Calculated properties

* cubic ordered In0.25Al0.75As (P-43m, #215), iridium replacing indium, chemically ordered alloy: DD-RSH-CAM (remark: a charge may not be stable) highest stable charge 2 e, lowest stable charge -2 e
* Ti2CN (I41/amd), O trapped at a vacancy of N, O next to 6 Ti, including the vacancy's formation, O taken from O2 gas, removed N referred to the pure element: r2SCAN (remark: not checked against measurements) solution energy (without zero-point energy) -1.97 eV, solution energy (with zero-point energy) -1.95 eV
* h-boron nitride (P63/mmc, #194), carbon replacing boron neighboring a vacancy on the nitrogen sublattice, at the measured lattice, charge 0, atom: C with 2 N at 1.38 Å, part of the defect: PBEsol ΔSCF on r2SCAN geometries (remark: such values missed their lab check) core-level C 1s binding-energy shift (relative to C on N's site at charge -1) 5.41 eV
* the gas-phase ligand exchange Mo(CH2CHCH2)4 + SiH3N(CH3)2 → Mo(CH2CHCH2)3(N(CH3)2) + SiH3CH2CHCH2: transition-state theory with Eckart tunneling on PBE0-D3(BJ)//ωB97X-D3(BJ) (remark: not checked against measurements; part of the path wasn't followed, so the barrier may be higher) log10 of the rate constant in cm³ molecule⁻¹ s⁻¹ (100 °C, high-pressure limit) -45.0, log10 of the rate constant in cm³ molecule⁻¹ s⁻¹ (200 °C, high-pressure limit) -38.8, log10 of the rate constant in cm³ molecule⁻¹ s⁻¹ (300 °C, high-pressure limit) -34.8, log10 of the rate constant in cm³ molecule⁻¹ s⁻¹ (400 °C, high-pressure limit) -32.0
* rhombohedral YOF (R-3m), Br on O's site: HSE06 (remark: the carriers may be the host's own; a further charge may be stable; this method missed its lab check) highest stable charge 1 e
* magnesium oxide, boron replacing magnesium neighboring scandium replacing magnesium, charge +1, spin 1/2, about Cs symmetry, nucleus: O with 4 Mg at 1.98 to 2.12 Å and 1 Sc at 2.04 Å, 2.76 Å from the atom with the most spin, mean of 2 alike: DD-PBE0 on HSE06 geometries isotropic ¹⁷O hyperfine coupling a -42.7 MHz, axial ¹⁷O hyperfine coupling b (A∥ = a + 2b) -5.00 MHz, quadrupole coupling eQVzz/h of ¹⁷O 1.57 MHz, net spin on the atom (in its Voronoi cell) 0.045 electrons
* O interstitial near the Al2SiO5/GaN(0001) interface, 4.6 Å into a-Al2SiO5 from interface 2, N-face GaN(000-1)/a-Al2SiO5, bonded to 2 Al + 1 O for q = 0, to 2 Al for q = -2: HSE06 (remark: one site in one model; its depth differs with its charge; this method missed its lab check) isotropic O-17 hyperfine coupling of the atom with the most spin (charge state -1) -49.7 MHz
* an N dangling bond (backed by two Si) near the interface of Si2N2O on Si(001), 3.2 Å into the amorphous Si2N2O from interface 2, total charge 0, reaction: N• + H2 → N-H + H: RPBE (remark: one path at one site in one model; only one step of a longer route, starting from an intermediate; not checked against measurements) reverse barrier 0.39 eV
* gaseous CoCp(OH2), name: aqua(cyclopentadienyl)cobalt: binary-encounter-Bethe (BEB) theory on G0W0 levels//ωB97X-D3(BJ) (remark: not checked against measurements) electron-impact ionization rate coefficient (Maxwellian electrons, kT = 2 eV) 1.9e-15 m³/s, electron-impact ionization rate coefficient (Maxwellian electrons, kT = 3 eV) 8.9e-15 m³/s, electron-impact ionization rate coefficient (Maxwellian electrons, kT = 5 eV) 3.9e-14 m³/s, electron-impact ionization rate coefficient (Maxwellian electrons, kT = 10 eV) 1.6e-13 m³/s
* Ti_2 adsorbed on C54-phase TiSi2(001), clean surface, minimum-energy geometry found, adsorbate–surface reaction allowed: r2SCAN+rVV10 (remark: may include a change of the surface itself; it reacts with the surface, and a lower structure may well be missing; the thin slab distorts; the surface is metastable, as it has a lower form) shortest Ti-Ti distance within the cluster 2.94 Å, shortest distance to a surface Si atom 2.53 Å, net Bader charge on the cluster 2.05 e, net Hirshfeld spin moment on the cluster 0.7 μB, adhesion energy against the free cluster frozen in this shape (positive if bound) 10.43 eV
* clean GaAs(110) surface, etch step *GaCl + HCl(g) → *GaCl-Cl + H (on 1 As), where Cl is shared with Ga (HCl splitting its H-Cl bond; once the site has reacted with 1 HCl), A_cell = 1.35 nm²: r2SCAN+rVV10 (remark: charges from the smooth valence density) total Bader charge of the atoms that came from the gas (with the products adsorbed) -0.82 e
* gaseous Ge(hmds)2, name: bis(bis(trimethylsilyl)amido)germanium: binary-encounter-Bethe (BEB) theory on Hartree-Fock orbitals with an ωB97M-V threshold (remark: not checked against measurements) total electron-impact ionization cross section at 50 eV 50.5 Å², total electron-impact ionization cross section at 70 eV 53.2 Å², total electron-impact ionization cross section at 100 eV 51.3 Å², total electron-impact ionization cross section at 200 eV 40.0 Å², total electron-impact ionization cross section at 500 eV 23.1 Å², total electron-impact ionization cross section at 1000 eV 13.9 Å²
* bare Au(111) substrate, ordered monolayer of the sulfonic acid C4H10O3S (R-SO3H → RSO3* + ½ H2, R = butyl), 3.43 molecules per square nanometre, with 1 in the computational cell: r2SCAN+rVV10 on rev-vdW-DF2 geometries (remark: not checked against measurements; without the herringbone reconstruction) reaction energy per molecule (from the uncoated surface and the gas, negative if favourable) -0.44 eV, work function of the uncoated surface 5.26 eV
* amorphous In-Ga-Zn-O (In:Ga:Zn = 1:1:2), O atom (bonded to 2 Ga and 2 Zn; 3.60 Å from the defect) at an O vacancy holding one H (charge +1; as H on metal; the missing O was bonded to 1 In and 2 Zn; nearest metals Zn at 1.9 Å, Zn at 1.9 Å, In at 2.8 Å, Ga at 3.2 Å and Ga at 3.4 Å): LAK on r2SCAN geometries (remark: such values missed their lab check; a learned potential made the glass) quadrupole coupling C_Q of ¹⁷O -1.33 MHz
* (2×1)-reconstructed Ge(100) surface with each dimer atom capped by a single H, gain peak (mostly the antisymmetric C-H stretch of CH3 bonded to N) in the infrared difference spectrum (after less before, reacting groups only, field normal to the surface, 20 cm-1 line width) of the step Ge-H* + Hf(NEtMe)4 → Ge-NEtMe* + HfH(NEtMe)3, 1.3 nm² per periodic cell: r2SCAN+rVV10 (remark: not checked against measurements; the product may have lower forms) infrared intensity gained (per cell, as that of one line of the same height) 4.6 km/mol
* cubic boron arsenide, lead replacing boron, each chemical potential set to the energy per atom of the pure element: r2SCAN with HSE06 band edges (remark: not converged with the cell's size; not checked against measurements) formation energy with Fermi level in mid gap 5.00 eV, most stable charge with Fermi level in mid gap 1 e
* α-cristobalite SiO2(101) with 4.9 single silanols per nm², reaction O-SiH2(NMe2)* + O3 → O-SiH(NMe2)(OOOH)* (oxidant's insertion; following O-H* + SiH2(NMe2)2 → O-SiH2(NMe2)* + HNMe2; the grafted Si is bonded to one O of the surface), 1.63 nm² cell: r2SCAN+rVV10 (remark: not checked against measurements) adsorption energy before reaction (negative if bound) -0.57 eV, reaction energy (from the separated reactants to the product) -3.79 eV
* rock-salt TaC (Fm-3m), Zr migration by the vacancy mechanism, path: the lowest for long-range travel, on Ta's site, paired with a vacancy of Ta: RPBE (remark: not checked against measurements) migration barrier 5.21 eV
* amorphous In-Ga-Zn-O (In:Ga:Zn = 1:3:2), O atom (of a hydroxyl; neighbours Ga at 1.88 Å (which has 5 O), Zn at 2.10 Å (5 O); H at 0.971 Å; 0.97 Å from the defect) at an O vacancy holding two H (charge +2; as one H on metal and a hydroxyl; the missing O was bonded to 1 Ga and 3 Zn; nearest metals Zn at 1.8 Å, Zn at 1.9 Å, Ga at 2.2 Å, Zn at 2.9 Å and Ga at 3.3 Å): HSE06 ΔSCF on r2SCAN geometries (remark: a learned potential made the glass; without the cell's charged background, about 0.2 eV higher per unit of positive charge) core-level O 1s binding-energy shift (relative to its element's mean in the defect-free film) 0.76 eV
* Al(CH3CH(CH2)CH3)(EtCp) adsorbed on Al/Ru-terminated RuAl(110): rev-vdW-DF2 (remark: this method missed its lab check; an adsorbate's ring lies on the surface, and has nearly left its metal; some starts fell apart, so it may be short-lived) formation energy (against Al(s), CH4(g) and H2(g)) 6.41 eV
* In at the bcc Mo Σ13 (510)[001] symmetric tilt boundary, solute swapped for a Mo atom 3.5 Å from the plane of the boundary, one per 0.76 nm² of boundary area: r2SCAN (remark: this method missed its lab check) segregation energy from a substitutional site in bulk Mo (negative if bound) 0.04 eV
* 4H-silicon carbide (P63mc, #186), rhodium replacing carbon, 4H, Rh_C(k), q = -1, Rh atom relaxed off-site: r2SCAN on-site force constant of Rh (softest direction) 20.1 eV/Å², on-site force constant of Rh (intermediate direction) 20.6 eV/Å², on-site force constant of Rh (stiffest direction) 28.3 eV/Å²
* Si(100)-(2×1):H,NH2 with one of each on every dimer and all NH2 along the same edge of the row, surface N atom (bonded to H and Si, and to C of the adsorbate; level with the adsorbate-free surface's top heavy atom) beside reacted CF2 (turned into CHF2 (with H from the slab, on N)), θ = 0.85 nm⁻²: r2SCAN on r2SCAN+rVV10 geometries (remark: other products may be lower) Bader charge of N (ground state) -1.62 e, Bader charge of N (with the core hole, counting its charge) -1.39 e
* orthorhombic Sb2Se3 (Pnma), interstitial B, with the pure elements as reservoirs: r2SCAN+rVV10 with HSE06 band edges (remark: a lower state may be missing; not checked against measurements) formation energy with Fermi level in mid gap 0.83 eV, most stable charge with Fermi level in mid gap 1 e
* rhombohedral bismuth selenide (R-3m, #166), cobalt replacing bismuth: HSE06 (remark: this charge state isn't settled) distance from the Co atom to its nearest neighbour, Se (charge -1) 2.50 Å, displacement of the Co atom from the lattice site (charge -1) 0.38 Å
* cubic cadmium telluride (F-43m, #216), Cu interstitial at the perfect screw dislocation, Burgers vector 1/2⟨110⟩, line along ⟨110⟩, core structure: shuffle set, in the middle of a six-membered ring, one defect per 18.5 Å of line: HSE06 on r2SCAN geometries (remark: the same calculation in r2SCAN missed its lab check in Si; the core shifts or is rebuilt, so it depends on the defects' spacing) binding energy to the dislocation (positive if they attract, Fermi level 0.12 eV above the valence band) 0.73 eV, binding energy to the dislocation (positive if they attract, Fermi level 1.41 eV above the valence band) 0.73 eV
* reaction Co(iPr-dad)2(g) + 2 SiH4(g) → CoSi2(s) + 2 iPr-dad(g) + 4 H2(g), iPr-dad: 1,4-diisopropyl-1,4-diazabutadiene: optB88-vdW//rev-vdW-DF2 (remark: this method missed its lab check, putting depositions too far uphill) electronic reaction energy -0.73 eV, reaction free energy with each gas at 1 bar (200 °C) -2.77 eV, reaction free energy with each gas at 1 bar (300 °C) -3.16 eV, reaction free energy with each gas at 1 bar (400 °C) -3.55 eV
* cubic hafnium nitride (Fm-3m, #225), freestanding (100) thin film (t = 1.35 nm), number of atomic layers: 6, T: 300 K, transport axis: [001]: PBEsol on rescaled r2SCAN geometries (remark: not checked against measurements) ballistic conductance per width (Fermi level shifted by -0.2 eV) 15.3 G₀/nm, ballistic conductance per width (Fermi level shifted by -0.1 eV) 15.0 G₀/nm, ballistic conductance per width (Fermi level shifted by +0.1 eV) 14.8 G₀/nm, ballistic conductance per width (Fermi level shifted by +0.2 eV) 14.9 G₀/nm
* substitutional In on an Al site near the amorphous Al2O3/amorphous InGaZn4O7 interface, 0.9 Å from interface 2 in a-Al2O3, coordinated by 5 O: HISS (remark: one site in one model; shallow levels aren't counted) stable charge across the gap of amorphous InGaZn4O7 0.00 e
* gas-phase oxidative addition NbCp(CO)3 + SiH2Cl2 → NbH(SiHCl2)Cp(CO)3: transition-state theory with Eckart tunneling on r2SCAN-D4//ωB97X-D3(BJ) (remark: the same calculation in ωB97M-V missed its lab check on rates; in ωB97M-V at 300 °C it's limited by collisions, so only an upper bound; overstated, as the saddle lies below the reactants; may be far slower at low pressure) log10 of the rate constant in cm³ molecule⁻¹ s⁻¹ (100 °C, high-pressure limit) -9.6, log10 of the rate constant in cm³ molecule⁻¹ s⁻¹ (200 °C, high-pressure limit) -9.5, log10 of the rate constant in cm³ molecule⁻¹ s⁻¹ (300 °C, high-pressure limit) -9.5, log10 of the rate constant in cm³ molecule⁻¹ s⁻¹ (400 °C, high-pressure limit) -9.5
* hexagonal vanadium disilicide (P6222, #180), anti-site disordering, LRO parameter η = 0.76 (η = 1 perfectly ordered, η = 0 random), spins initialized parallel: LDA on PBEsol geometries mean size of an atom's magnetic moment 0.00 μB, largest size of an atom's magnetic moment 0.00 μB
* o-hafnium oxide (Pca21, #29), nitrogen replacing oxygen neighboring titanium replacing hafnium, q = 0, S = 1/2, 3-fold coordinated O site with a mean Hf–O distance of 2.10 Å, approximate C1 symmetry: PBEsol on HSE06 geometries (remark: this charge is never the stable one; the electron may be partly the host's own) net spin on all the Hf atoms 0.00 electrons, net spin on all the N atoms 0.74 electrons, net spin on all the O atoms 0.27 electrons, net spin on all the Ti atoms -0.01 electrons